crystal, symmetry, theory, result
tetragonal Ni₅AuZn₄, #123, r2SCAN, number of 3d electrons per nickel atom in filled states 9.1; centroid of the occupied Ni 3d PDOS (EF = 0) -1.69 eV; number of 5d electrons per gold atom in filled states 9.7; centroid of the occupied Au 5d PDOS (EF = 0) -4.72 eV; number of 3d electrons per zinc atom in filled states 10; centroid of the occupied Zn 3d PDOS (EF = 0) -7.43 eV
RbInPu2Br8, P2/m, r2SCAN+rVV10, E_f -1.68 eV/atom
tetragonal Rh₅Cu, #123, r2SCAN, Vzz at the Cu nucleus 0.28 ×10²¹ V/m²; Cu-site field-gradient asymmetry parameter 0.00; magnitude of the Cu quadrupole coupling constant 1.51 MHz; highest-frequency Cu NQR line 0.755 MHz
Rb2PbPuS4, P2/m, r2SCAN+rVV10, Pu–S nearest-neighbor distance 2.67 Å; Pb–S nearest-neighbor distance 2.95 Å; Rb–S nearest-neighbor distance 3.24 Å
tetragonal ScHfCuZn, #99, r2SCAN, bare plasma frequency ωpl 3.48 eV; root-mean-square Fermi velocity 3.19 ×10⁵ m/s; ρλ 14.4 ×10⁻¹⁶ Ω m²; minimum plasma frequency 3.28 eV; maximum plasma frequency 3.86 eV; figure of merit ρλ along the optimal transport axis 11.2 ×10⁻¹⁶ Ω m²
triclinic K₂MnSi₄O₁₀, #2, r2SCAN+U shifted to the HSE06 gap, direct-transition absorption onset at α = 1 × 10⁴ cm⁻¹ 5.63 eV; calculated blueshift of the absorption onset from the bandgap 1.48 eV; direct-transition absorption onset at α = 10 × 10⁴ cm⁻¹ 8.02 eV; coefficient of direct absorption for 589 nm light 0.00 per μm; ideal solar cell efficiency for a 0.5 μm thick absorber with direct absorption only 0.0 %
rhombohedral LiRhF₆, #148, r2SCAN shifted to the HSE06 gap, ordinary refractive index at 589 nm 2.86; refractive index at 589 nm for light polarized along c 3.10
monoclinic CuZnF₅, #14, r2SCAN, Cu–F nearest-neighbor distance 1.86 Å; Zn–F nearest-neighbor distance 1.91 Å
monoclinic V₂Cl₃F, #12, r2SCAN+U+rVV10 shifted to the HSE06 gap, n∞ 1.76; ε∞ 3.11; n(589 nm) 1.79; birefringence in the long-wavelength limit 0.051; birefringence at 589 nm 0.058; Abbe number Vd 39
hexagonal Na₃Ca₃AlAs₄, #186, r2SCAN+rVV10, bulk modulus K 42 GPa
monoclinic PdAs₂F₈, #12, HSE06, calculated band gap Eg 2.77 eV
triclinic C₃₈H₈F₂₀Mo₂N₂O₈, #2, r2SCAN+rVV10 shifted to the HSE06 gap, calculated blueshift of the absorption onset from the bandgap 0.03 eV; direct-transition absorption onset at α = 10 × 10⁴ cm⁻¹ 2.29 eV; coefficient of direct absorption for 589 nm light 0.00 per μm; ideal solar cell efficiency for a 0.5 μm thick absorber with direct absorption only 16.4 %
hexagonal Sc₁₀Ge₃Sb₃, #189, r2SCAN, mean Bader effective charge QB of Sc 1.30 e; mean Bader effective charge QB of Ge -2.24 e; mean Bader effective charge QB of Sb -2.09 e
triclinic C₁₀H₁₄B₂CdCl₄N₂O₄, #2, r2SCAN+rVV10, E_hull 184 meV per atom; atomization energy per atom 4.69 eV/atom; density 2.06 g/cm³
tetragonal La₄SnS₃, #139, r2SCAN+rVV10, ε1 at 633 nm 2.3; imaginary dielectric function ε2(633 nm) 7.8
D0a Cu₃Al, -, r2SCAN, Cu 3d projected DOS at the Fermi level (states/eV per Cu atom) 0.10; Al 3p projected DOS at the Fermi level (states/eV per Al atom) 0.44
Sc4Mg5, I4/mmm, r2SCAN, bare plasma frequency ωpl 2.11 eV; root-mean-square Fermi velocity 2.55 ×10⁵ m/s; ρλ 31.9 ×10⁻¹⁶ Ω m²; minimum plasma frequency 1.87 eV; maximum plasma frequency 2.53 eV; figure of merit ρλ along the optimal transport axis 23.8 ×10⁻¹⁶ Ω m²
tetragonal La₄AgIn₃, #123, r2SCAN, interband imaginary permittivity ε″ at 0.5 eV 44; interband imaginary permittivity ε″ at 0.75 eV 44; interband imaginary permittivity ε″ at 1 eV 38; interband imaginary permittivity ε″ at 1.25 eV 31; interband imaginary permittivity ε″ at 1.5 eV 25; interband imaginary permittivity ε″ at 2 eV 24
monoclinic NaInP₂S₇, #5, r2SCAN shifted to the HSE06 gap, principal refractive index at 589 nm (axis nearly normal to the ab plane) 2.22; refractive index at 589 nm for light polarized along b 2.30; index of refraction at 6° to the a-axis for a wavelength of 589 nm 2.35
hexagonal Hf₃Zr₃FeSn₂, #189, r2SCAN, Js 0.059 T; degree of spin polarisation at the Fermi energy -13 %
monoclinic K₂CeCdO₄, #10, HSE06, calculated minimum direct band gap 3.87 eV; calculated band gap with SOC 3.75 eV
Sr2MgTe3, Pnma, r2SCAN+rVV10, mean Bader effective charge QB of Sr 1.50 e; mean Bader effective charge QB of Mg 1.60 e; mean Bader effective charge QB of Te -1.54 e
Nb4VO12, P1, r2SCAN+U, fully spin-polarised energy range at the top of the valence band 1.10 eV; energy separation between the spin-up and spin-down conduction band minima 0.36 eV
tetragonal TiVMoMn, #99, r2SCAN, magnetization M 0.00 μB/atom